Computed values

* amorphous In-Ga-Zn-O (In:Ga:Zn = 5:1:6), O atom (bonded to 3 In and 1 Zn; 2.75 Å from the defect) at an O vacancy with one H 2.6 Å away (charge -1; as H on metal; the missing O was bonded to 2 In and 2 Zn; the metals nearest to the vacant site are In at 1.6 Å, In at 1.9 Å, Zn at 2.6 Å, Zn at 2.7 Å and Zn at 2.9 Å): r2SCAN (remark: not checked against measurements; a learned potential made the glass; it may ionize in a larger cell; metals trap two of the electrons, and in HSE06 such forms are almost never as stable as charge +1; without the cell's charged background, about 0.2 eV higher per unit of positive charge; with the core hole its sign may differ) initial-state O 1s binding-energy shift (relative to its element's mean in the defect-free film) -0.37 eV, initial-state O 1s binding-energy shift (relative to the same atom without the defect) 0.08 eV
* silicon dangling bond back-bonded to three silicon atoms near the interface of HfO2 with Si(001), 0.7 Å into the Si from interface 2, the lower (001) face of Si against HfO2, total charge 0, reaction: Si• + HCl → Si-Cl + H: HSE06 (remark: one path at one site in one model; the bonds that change differ from those named; an end point may not be fully relaxed; not checked against measurements) reaction energy from separated reactants to separated products 0.42 eV
* an O vacancy near the interface of SiO2 on Si3N4 (model 2), 2.2 Å into the amorphous SiO2 from interface 1, at a site bonded to 2 Si: TASK (remark: one site in one model; shallow levels aren't counted) stable charge with the Fermi level at the VBM of amorphous Si3N4 0.00 e, stable charge with the Fermi level at the CBM of amorphous Si3N4 -1 e
* In-Ga-O in the amorphous phase (In:Ga at. ratio 1:5), Ga atom (bonded to 4 O; 2.99 Å from the defect) at an O vacancy holding one H (charge +1; as H on metal; the missing O was bonded to 1 In and 2 Ga; nearest metals Ga at 2.0 Å, In at 2.1 Å, Ga at 3.0 Å, Ga at 3.1 Å and Ga at 3.6 Å): r2SCAN (remark: such values missed their lab check; a learned potential made the glass) quadrupole coupling C_Q of ⁷¹Ga 23.1 MHz, field-gradient asymmetry η 0.28
* silicon, substitutional boron dopant neighboring a nickel interstitial defect (B_{Si}–Ni_{i}), charge 0, spin 1/2, about Cs symmetry, nucleus: B with 4 Si at 2.07 to 2.17 Å and 1 Ni at 2.10 Å, part of the defect, 2.1 Å from the atom with the most spin: HSE06 (remark: in a test radical the isotropic part was over 25% off the all-electron value) isotropic ¹¹B hyperfine coupling a 3.46 MHz, axial ¹¹B hyperfine coupling b (A∥ = a + 2b) -2.59 MHz
* polar orthorhombic (Pca21) HfO2 with In on 6.25% of the cation sites and compensating vacancies on 1.56% of the O sites, (001) layer under equibiaxial strain of -2%, one Hf30In2O63 special quasi-random cell, domain-wall-free switching with interchange of spacer and polar sublayers: r2SCAN+rVV10 (remark: this method missed its lab check; real films switch at far lower fields) intrinsic coercive field from the path's steepest slope (forward) 16.2 MV/cm, intrinsic coercive field from the path's steepest slope (backward) 14.8 MV/cm
* hydroxylated monoclinic ZrO2(001) with 7.5×10¹⁴ bridging OH/cm², after adsorbing 7.5×10¹⁴ HCl/cm², reaction HCl(g) → HCl(surface, split or whole), lateral cell area of 1.07 nm²: HSE06//r2SCAN+rVV10 (remark: not checked against measurements; a rebuilt layer, which a real surface needn't reach) mean reaction energy (from zero up to this coverage) -0.74 eV, mean reaction energy (from 5.6 per nm² up to this coverage) -0.25 eV
* single Ca atom on suspended single-layer 1T-PtSe2 with one V_Se in the top face: HSE06+rVV10 on r2SCAN+rVV10 geometries (remark: the same calculation in r2SCAN+rVV10 missed its lab check) binding energy (at its deepest site, against the free atom, positive if bound) 4.29 eV, energy relative to the free atom (at the transition state for passing through) -1.81 eV, energy relative to an adatom on the pristine sheet (at its deepest site) -1.60 eV, energy relative to an adatom on the pristine sheet (at the transition state for passing through) 0.88 eV
* amorphous In-Ga-Zn-O (In:Ga:Zn = 3:1:1), O atom (neighbours Ga at 1.89 Å (which has 4 O), Zn at 2.08 Å (4 O), In at 2.15 Å (5 O), In at 2.18 Å (6 O); 2.64 Å from the defect) at an O vacancy holding one H (charge +1; as H on metal; the missing O was bonded to 2 In and 2 Zn; nearest metals Zn at 1.7 Å, Zn at 1.8 Å, In at 2.5 Å, In at 2.7 Å and Zn at 3.6 Å): r2SCAN (remark: not checked against measurements; a learned potential made the glass; without the cell's charged background, about 0.2 eV higher per unit of positive charge; with the core hole its sign may differ) initial-state O 1s binding-energy shift (relative to its element's mean in the defect-free film) 0.54 eV, initial-state O 1s binding-energy shift (relative to the same atom without the defect) 0.44 eV
* aluminum nitride, carbon dopant on a nitrogen site neighboring a lithium dopant on an aluminum site (C_{N}–Li_{Al}), charge -2, spin 1/2, about C3v symmetry, nucleus: Al with 4 N at 1.87 to 1.90 Å, 4.25 Å from the atom with the most spin, mean of 6 alike: HSE06 (remark: the isotropic part lacks core polarization) isotropic ²⁷Al hyperfine coupling a 1.09 MHz, axial ²⁷Al hyperfine coupling b (A∥ = a + 2b) 0.38 MHz
* amorphous In-Ga-Zn-O (In:Ga:Zn = 2:1:3), O atom (bonded to 1 Ga and 3 Zn; to 1 In, 1 Ga and 2 Zn without the defect; 1.94 Å from the defect) at an O vacancy with two H 3.6 and 3.9 Å away (charge +2; as one H on metal and a hydroxyl; the missing O was bonded to 1 In and 3 Zn; the metals nearest to the vacant site are Zn at 1.7 Å, Zn at 2.2 Å, Zn at 2.2 Å, In at 2.5 Å and Zn at 3.0 Å): LAK on r2SCAN geometries (remark: such values missed their lab check; a learned potential made the glass) quadrupole coupling C_Q of ¹⁷O 2.12 MHz
* interstitial Ir atom in normal-density a-SiO2 generated by bond switching, charge state q = +2, electron chemical potential at midgap, average over the cells' most stable sites: PBEsol on r2SCAN geometries (remark: not checked against measurements; the glass is a bond-switching model) solution energy (against bulk Ir) 7.88 eV, solution energy (against a free Ir atom) -0.50 eV
* additional molybdenum atom in the amorphous GeS2 matrix, most stable site in each amorphous cell, cell-averaged: r2SCAN (remark: not checked against measurements; a learned potential made the glass; the guest binds to a flaw of the glass in some cells) transition level above valence band (+1/0) 0.35 eV
* adsorbed COOH on Rh(111) bearing 1.3 preadsorbed 1,1,1,5,5,5-hexafluoroacetylacetonate (hfac) groups per nm², 1.57 nm² cell, hfac: hexafluoroacetylacetonate: r2SCAN+rVV10//rev-vdW-DF2 (remark: the same calculation in rev-vdW-DF2 missed its lab check on clean surfaces; the slab's lower magnetic state isn't used) formation energy (against H2O(g), CH4(g) and H2(g)) 1.00 eV
* zinc-blende ZnSe in F-43m, Al on Zn's site, charge +1, atom: Zn with 4 Se at 2.44 to 2.51 Å, 4.0 Å from the defect: HSE06 ΔSCF on r2SCAN geometries (remark: such values missed their lab check, which had only other elements) core-level Zn 2p binding-energy shift (relative to the perfect crystal) 0.41 eV
* regular Si-O bond near the interface of nitrided SiO2 on Si0.75Ge0.25(110) strained to Si, 0.0 Å into the amorphous SiO2 from interface 1, total charge 0, reaction: among the atoms of Si-O + H2, a step that breaks H-H and forms Si-H and O-H: r2SCAN+rVV10 + transition-state theory with a kT/h prefactor (remark: one path at one site in one model; a more direct path may be much lower; not checked against measurements) log10 of the zero-point-corrected forward rate per second (at 125 °C) -9.3, log10 of the zero-point-corrected forward rate per second (at 400 °C) 0.0, log10 of the zero-point-corrected reverse rate per second (at 125 °C) 7.7, log10 of the zero-point-corrected reverse rate per second (at 400 °C) 10.1
* the aqueous oxidation of the In-P bond of In(OH)2(H2O)-PH2 (a cluster model of InP) by H2O2, 1 further explicit water, etchant at 1 mol/L, multistep oxidation: ωB97M-V/SMD//B3LYP-D4 (remark: this method missed its lab check; includes the metal's uptake of water; the metal may hold too few waters) electronic energy of the fourth transition state relative to the separated reactants (In-P breaks) -337.6 kJ/mol, electronic energy of the product complex relative to the separated reactants -368.9 kJ/mol
* MgO in Fm-3m, vanadium (V, which isn't a vacancy) on Mg's site, charge +1, spin 1, about D4h symmetry: DD-PBE0 on HSE06 geometries net spin on all the Mg atoms 0.01 electrons, net spin on all the O atoms 0.13 electrons, net spin on all the V atoms 1.86 electrons
* protolytic elimination of CH4 from SiClF2CH3 + HF to form SiClF3 in the gas phase: CCSD(T)//ωB97X-D3(BJ) (remark: the same calculation in ωB97M-V missed its lab check on activation energies) activation enthalpy at 298 K (from separated reactants, singlet path) 161.3 kJ/mol
* α-beryllium oxide, rhenium dopant on a beryllium site (Re_{Be}): DD-RSH-CAM (remark: spin-orbit coupling matters here, and is left out; less sure for a partly filled d or f shell; the host's gap may be too wide) transition level above valence band (+3/+2) 3.39 eV, transition level below conduction band (+3/+2) 8.27 eV, transition level above valence band (+2/+1) 4.69 eV, transition level below conduction band (+2/+1) 6.98 eV, transition level above valence band (+1/0) 6.71 eV, transition level below conduction band (+1/0) 4.95 eV
* zinc-blende GaSb in F-43m, Cr on Ga's site, in its lowest form at each charge: HSE06 (remark: not checked against measurements) relaxation volume (charge 0) 2.6 Å³, slope of the formation energy with tensile biaxial strain in the (001) plane (charge 0, minimum over orientations) -43 meV/%, slope of the formation energy with tensile biaxial strain in the (001) plane (charge 0, maximum over orientations) 6 meV/%, slope of the formation energy with tensile strain under uniaxial stress along [110] (charge 0, minimum over orientations) -56 meV/%, slope of the formation energy with tensile strain under uniaxial stress along [110] (charge 0, maximum over orientations) 15 meV/%
* Cl/Ge(001)-(2×1), Cl-covered everywhere but the reaction site, reaction Cl* + H* → HCl(g) (recombinative desorption) at the two atoms of one dimer (Ge-Cl and Sn-H), 2.56 nm² slab cell: HSE06-D3(BJ)//r2SCAN+rVV10 with a ωB97M-V cluster correction (remark: not checked against measurements) reaction energy (to the separated products) 1.58 eV, reaction energy (to the adsorbed products, before desorption) 0.86 eV, desorption energy of the gaseous product 0.73 eV
* monoclinic P21/c HfO2 co-doped with Al (6.25%) and Mo (3.12%) on the cation sublattice, fully relaxed Hf29Al2MoO64 supercell, one special quasi-random structure: LDA (remark: not checked against measurements) shortest edge of the pseudocubic cell 5.025 Å, middle edge of the pseudocubic cell 5.096 Å, longest edge of the pseudocubic cell 5.219 Å
* Zn-Te bond breaking by HF(aq) in ZnTe modeled as a Zn(OH)(H2O)2-TeH cluster, 3 additional explicit waters, etchant concentration 1 mol/L, via initial coordination of the entering group to the metal: ωB97M-V/SMD//B3LYP-D4 (remark: this method missed its lab check; includes the metal's uptake of water; the metal may hold too few waters) Gibbs energy of the reactant complex relative to the separated reactants (25 °C) -32.3 kJ/mol, Gibbs energy of the first transition state relative to the separated reactants (Zn-F forms, 25 °C) -11.1 kJ/mol, Gibbs energy of the intermediate relative to the separated reactants (with the bond whole and a new group other than water on the metal, 25 °C) -37.0 kJ/mol, Gibbs energy of the product complex relative to the separated reactants (25 °C) -6.9 kJ/mol